Computed values

Compound  Symmetry  Case  Functional  Remark  Result
cubic iridium  Fm-3m, no. 225  close-packed ledge of type A, with a fourfold microfacet, on (111)-oriented surfaces, no reconstruction, monolayer-high  RPBE on rescaled PBEsol geometries  the same calculation in r2SCAN+rVV10 missed its lab check  ratio of this step's formation energy per length to that of the close-packed B-type step with a triangular microfacet 1.16; isolated-step energy per unit length (extrapolated from terrace widths of 6.3 to 13.3 Å) 213.7 meV/Å
scandium trialuminide  -  open step edge parallel to [11-2] between (111) terraces, L12 structure, unreconstructed, one layer high  PBEsol  the same calculation in r2SCAN+rVV10 missed its lab check  ratio of step energies (this one's per length to that of the A step (close-packed, with a square microfacet)) 1.46
cubic aluminum  Fm-3m, no. 225  type-B ledge (close-packed, with a triangular microfacet as its riser) on the (111)-oriented surface, no reconstruction, monolayer-high  LDA on rescaled PBEsol geometries  the same calculation in r2SCAN+rVV10 missed its lab check; not converged with the slab's thickness or the k-mesh; not resolved from 1  ratio of step energies (this one's per length to that of the A step (close-packed, with a square microfacet)) 1.04